compound	theory	remark	ΔE_r (each adsorbed species calculated separately) [eV]
elementary step Si(CH3)(OC(CF3)(CHC(CF3)(O)))* → SiOC(CF3)(CHC(CF3)(O))* + CH3* over Ru(0001)	RPBE//rev-vdW-DF2	not checked against measurements	0.56